{"formula": "AcCuPuO6", "sg": "C2", "xc": "r2SCAN", "a-axis hole effective mass [m_0]": 2.5, "hole effective mass along the b axis [m_0]": 49}
{"formula": "RbBiCuBr6", "sg": "P1", "xc": "r2SCAN+rVV10", "effective mass of holes in a direction inclined at 9° to [011] [m_0]": 5.8, "effective mass of holes in a direction inclined at 16° to [101] [m_0]": 12, "effective mass of holes in a direction inclined at 10° to [11−1] [m_0]": 34}
{"formula": "Rb3NpO4(OH)2·H2O", "sg": "P21/c", "xc": "r2SCAN", "a-axis hole effective mass [m_0]": 7.4, "hole effective mass along the b axis [m_0]": 24}
{"formula": "K2CeO3", "sg": "C2/m", "xc": "r2SCAN", "hole effective mass at 2° from the a axis [m_0]": 4.8, "hole effective mass along the b axis [m_0]": 6.8, "hole effective mass at 2 degrees from the direction perpendicular to the ab plane [m_0]": 16}
{"formula": "C12H18MoN4O4", "sg": "Cc", "xc": "r2SCAN+rVV10", "a-axis hole effective mass [m_0]": 2.6, "hole effective mass along the b axis [m_0]": 8.6}
{"formula": "AlZnAgF6", "sg": "P-31c", "xc": "r2SCAN", "hole eff. mass (ab plane) [m_0]": 8.1, "c-axis hole effective mass [m_0]": 4.6}
{"formula": "CoLi5N2Br", "sg": "P4/mmm", "xc": "r2SCAN", "hole eff. mass (ab plane) [m_0]": 2.5, "c-axis hole effective mass [m_0]": 5.3}
{"formula": "RhFeTeO6", "sg": "P42nm", "xc": "r2SCAN+U", "hole eff. mass (ab plane) [m_0]": 7.9, "c-axis hole effective mass [m_0]": 15}
{"formula": "ZnCu2F8", "sg": "P4/mcc", "xc": "r2SCAN", "hole eff. mass (ab plane) [m_0]": 4.8, "c-axis hole effective mass [m_0]": 9.8}
{"formula": "LiK3SiO4", "sg": "P21/c", "xc": "r2SCAN", "hole effective mass along the b axis [m_0]": 5.8}
{"formula": "TaCaNaO4", "sg": "Cmcm", "xc": "r2SCAN", "a-axis hole effective mass [m_0]": 0.98, "c-axis hole effective mass [m_0]": 5.0, "hole effective mass along the b axis [m_0]": 21}
{"formula": "PdHgP2O7", "sg": "C2/c", "xc": "r2SCAN", "c-axis hole effective mass [m_0]": 2.3, "hole effective mass along the b axis [m_0]": 34, "mh* (⊥ bc plane) [m_0]": 39}
{"formula": "InZnNaF4", "sg": "P21/m", "xc": "r2SCAN", "hole effective mass at 11° from the a axis [m_0]": 1.9, "hole effective mass along the b axis [m_0]": 4.9, "hole effective mass at 11 degrees from the direction perpendicular to the ab plane [m_0]": 5.6}
{"formula": "C4H10N8NiS2", "sg": "C2/c", "xc": "r2SCAN+rVV10", "hole effective mass at 6° from the c axis [m_0]": 11, "hole effective mass along the b axis [m_0]": 17}
{"formula": "SbClF3", "sg": "Pm", "xc": "r2SCAN+rVV10", "hole effective mass at 12° from the c axis [m_0]": 0.56, "hole effective mass along the b axis [m_0]": 7.5, "effective mass of holes at 12° to the bc-plane normal [m_0]": 9.3}
{"formula": "PuCrO6", "sg": "C2", "xc": "r2SCAN+rVV10", "hole effective mass along the b axis [m_0]": 10, "a-axis hole effective mass [m_0]": 22, "effective hole mass along the ab-plane normal [m_0]": 25}
{"formula": "DyLa2K3Te6", "sg": "C2/m", "xc": "r2SCAN+rVV10", "a-axis hole effective mass [m_0]": 0.52, "hole effective mass along the b axis [m_0]": 0.52, "effective hole mass along the ab-plane normal [m_0]": 2.4}
{"formula": "K3Zn2Cl2F5", "sg": "I4/mmm", "xc": "r2SCAN", "hole eff. mass (ab plane) [m_0]": 3.2, "c-axis hole effective mass [m_0]": 15}
{"formula": "ZnRb6Br8", "sg": "R-3", "xc": "r2SCAN+rVV10", "hole eff. mass (ab plane) [m_0]": 12}
{"formula": "CuNO3", "sg": "R-3c", "xc": "r2SCAN", "hole eff. mass (ab plane) [m_0]": 2.5, "c-axis hole effective mass [m_0]": 3.4}
{"formula": "RhScPr2O6", "sg": "P21/c", "xc": "r2SCAN", "hole effective mass along the b axis [m_0]": 3.6, "hole effective mass at 16 degrees from the direction perpendicular to the ab plane [m_0]": 3.8, "hole effective mass at 16° from the a axis [m_0]": 4.3}
{"formula": "SrCF", "sg": "C2/m", "xc": "r2SCAN", "a-axis hole effective mass [m_0]": 8.7, "hole effective mass along the b axis [m_0]": 14}
{"formula": "KSn2P3O12", "sg": "R-3", "xc": "r2SCAN", "hole eff. mass (ab plane) [m_0]": 22, "c-axis hole effective mass [m_0]": 16}
{"formula": "PuSc2Br6", "sg": "C2/m", "xc": "r2SCAN+rVV10", "a-axis hole effective mass [m_0]": 1.2, "hole effective mass along the b axis [m_0]": 2.3}
{"formula": "cesium hexachlorouranate(IV)", "sg": "P-3m1", "xc": "r2SCAN+U", "hole eff. mass (ab plane) [m_0]": 13, "c-axis hole effective mass [m_0]": 20}
{"formula": "NpB12H12", "sg": "P1", "xc": "r2SCAN", "a-axis hole effective mass [m_0]": 42}
{"formula": "ordered W0.5Mo0.5Te2", "sg": "Cmm2", "xc": "r2SCAN+rVV10", "c-axis hole effective mass [m_0]": 0.87, "a-axis hole effective mass [m_0]": 0.93, "hole effective mass along the b axis [m_0]": 2.2}
{"formula": "C17H11Cl2N3Zn", "sg": "P-1", "xc": "r2SCAN+rVV10", "hole effective mass at 6° from the a axis [m_0]": 3.9, "mh* (24° from b*) [m_0]": 24, "effective mass of holes in a direction inclined at 9° to [1−1−1] [m_0]": 45}
{"formula": "CuAg2HF6", "sg": "Pmn21", "xc": "r2SCAN", "a-axis hole effective mass [m_0]": 1.5, "c-axis hole effective mass [m_0]": 10, "hole effective mass along the b axis [m_0]": 20}
{"formula": "IrClF4", "sg": "P21", "xc": "r2SCAN+rVV10", "m*h (∥ [101]) [m_0]": 1.5, "hole effective mass along the b axis [m_0]": 1.9}
{"formula": "Ag7CsS4", "sg": "P4/n", "xc": "r2SCAN", "hole eff. mass (ab plane) [m_0]": 9.3, "c-axis hole effective mass [m_0]": 0.35}
{"formula": "Er2SrSe4", "sg": "Pnma", "xc": "r2SCAN+rVV10", "a-axis hole effective mass [m_0]": 0.34, "c-axis hole effective mass [m_0]": 1.2, "hole effective mass along the b axis [m_0]": 2.0}